First-principles data

With r²SCAN+rVV10 with HSE06 band edges, we obtain for a hexagonal Ru(101̄0) contact to hexagonal BeO(101̄0) (remark: this method failed a lab check: a barrier's change between two metals on one substrate) an electron barrier of 5.02 eV and a hole barrier of 4.57 eV.
With r²SCAN+rVV10 with HSE06 band edges, we obtain for a cubic Nb₃Al₂C(110) contact to cubic BaSnO₃(110) (remark: this method failed a lab check: a barrier's change between two metals on one substrate) an electron barrier of -0.411 eV and a hole barrier of 3.00 eV.
Calculations on the CdSe(0001̄)/GdSi interface with r²SCAN with HSE06 band edges (remark: this method failed a lab check: a barrier's change between two contacts on one III–V crystal; this method failed a lab check: a barrier's change between two nitrides or other such compounds on Si or Ge; 4f levels left out) yield an electron barrier of -0.0985 eV and a hole barrier of 1.51 eV.
With r²SCAN with HSE06 band edges, we obtain for the BeTe(001)/Sr interface (remark: this method failed a lab check: a barrier's change between two contacts on one III–V crystal; this method failed a lab check: a barrier's change between two nitrides or other such compounds on Si or Ge) an electron barrier of 0.951 eV and a hole barrier of 1.46 eV.
With r²SCAN+rVV10 with HSE06 band edges, we obtain for a cubic HoHg(100) contact to cubic LiF(100) (remark: this method failed a lab check: a barrier's change between two metals on one substrate; 4f levels left out) an electron barrier of 3.57 eV and a hole barrier of 8.28 eV.
Calculations on the InAs(110)/Ru₂Si interface with r²SCAN with HSE06 band edges (remark: this method failed a lab check: a barrier's change between two contacts on one III–V crystal; this method failed a lab check: a barrier's change between two nitrides or other such compounds on Si or Ge) yield an electron barrier of -0.640 eV and a hole barrier of 0.889 eV.
Experiment gives In on PbO a Schottky barrier for electrons of 0.93 eV (300 K, n-type). With r²SCAN+rVV10 with HSE06 band edges, we obtain for a tetragonal In(110) contact to orthorhombic PbO(100), lattice match 2 (remark: this method failed a lab check: a barrier's change between two metals on one substrate) an electron barrier of 1.24 eV and a hole barrier of 1.66 eV.
With r²SCAN+rVV10 with HSE06 band edges, we obtain for an orthorhombic Co₂Si(100) contact to cubic BN(110), lattice match 2 (remark: this method failed a lab check: a barrier's change between two metals on one substrate) an electron barrier of 3.16 eV and a hole barrier of 2.64 eV.
Calculations on a cubic Pd(111) contact to tetragonal CuAlTe₂(110) with r²SCAN+rVV10 with HSE06 band edges (remark: this method failed a lab check: a barrier's change between two metals on one substrate) yield an electron barrier of 1.31 eV and a hole barrier of 0.804 eV.
With r²SCAN+rVV10 with HSE06 band edges, we obtain for a monoclinic MoO₂(010) contact to TiO₂(100) (P4₂/mnm) (remark: this method failed a lab check: a barrier's change between two metals on one substrate) an electron barrier of 0.649 eV and a hole barrier of 2.73 eV.
Calculations on a hexagonal Ti(0001) contact to orthorhombic ZnSiN₂(010), lattice match 2 with r²SCAN+rVV10 with HSE06 band edges (remark: this method failed a lab check: a barrier's change between two metals on one substrate) yield an electron barrier of 1.71 eV and a hole barrier of 3.17 eV.
With r²SCAN with HSE06 band edges, we obtain for the Si(001)/CaSi interface an electron barrier of 0.520 eV and a hole barrier of 0.599 eV.
Calculations on a cubic Au(110) contact to cubic MgAl₂O₄(110) with r²SCAN+rVV10 with HSE06 band edges (remark: this method failed a lab check: a barrier's change between two metals on one substrate) yield an electron barrier of 3.99 eV and a hole barrier of 3.28 eV.
With r²SCAN+rVV10 with HSE06 band edges, we obtain for a hexagonal Zr(0001) contact to cubic HfO₂(111) (remark: this method failed a lab check: a barrier's change between two metals on one substrate) an electron barrier of 1.44 eV and a hole barrier of 3.99 eV.
Calculations on Ir(001)/WO₃(1̄01) with r²SCAN+rVV10 with HSE06 band edges yield an electron barrier of 0.0632 eV.
Calculations on a monoclinic ZrTe₃(001) contact to cubic Ge(100) with r²SCAN+rVV10 with HSE06 band edges (remark: this method failed a lab check: a barrier's change between two metals on one substrate) yield an electron barrier of 0.688 eV and a hole barrier of -0.0169 eV.
Calculations on a hexagonal Ru(101̄0) contact to cubic Mg₃NF₃(100) with r²SCAN+rVV10 with HSE06 band edges (remark: this method failed a lab check: a barrier's change between two metals on one substrate) yield an electron barrier of 2.47 eV and a hole barrier of 3.02 eV.
With r²SCAN with HSE06 band edges, we obtain for the SiGe(001)/Sn interface an electron barrier of 0.798 eV and a hole barrier of 0.236 eV.
Calculations on a hexagonal Ti₂AlN(0001) contact to 4H SiC(101̄0) with r²SCAN+rVV10 with HSE06 band edges (remark: this method failed a lab check: a barrier's change between two metals on one substrate) yield an electron barrier of 1.37 eV and a hole barrier of 1.77 eV.
Calculations on a cubic FeCo(110) contact to orthorhombic BaH₂(100) with r²SCAN+rVV10 with HSE06 band edges (remark: this method failed a lab check: a barrier's change between two metals on one substrate) yield an electron barrier of 1.21 eV and a hole barrier of 2.67 eV.
With r²SCAN+rVV10 with HSE06 band edges, we obtain for Ta(110) on Zr-ended CaZrO3(010) (orthorhombic perovskite structure) an electron barrier of 1.46 eV.
With r²SCAN with HSE06 band edges, we obtain for Pt on BeTe(110) (remark: this method failed a lab check: a barrier's change between two contacts on one III–V crystal; this method failed a lab check: a barrier's change between two nitrides or other such compounds on Si or Ge) an electron barrier of 2.09 eV and a hole barrier of 0.321 eV.
Calculations on a hexagonal Zr(0001) contact to hexagonal AlN(112̄0), lattice match 2 with r²SCAN+rVV10 with HSE06 band edges (remark: this method failed a lab check: a barrier's change between two metals on one substrate) yield an electron barrier of 2.24 eV and a hole barrier of 3.40 eV.
Calculations on a cubic Ir(100) contact to cubic C(100) with r²SCAN+rVV10 with HSE06 band edges (remark: this method failed a lab check: a barrier's change between two metals on one substrate) yield an electron barrier of 4.17 eV and a hole barrier of 1.14 eV.